## bixbyite diindium trioxide, Ga–Mo defect pair (Ga_In–Mo_In), charge +1, spin 1, on the In site with 6 O at a mean 2.18 Å and the In site with 6 O at a mean 2.19 Å, about C1 symmetry, nucleus: Mo with 6 O at 2.00 to 2.17 Å, part of the defect and with the most spin
DFT-HSE06 results
remark: not checked against measurements
⁹⁵Mo nuclear quadrupole coupling constant: 7.55 MHz
quadrupole asymmetry parameter: 0.35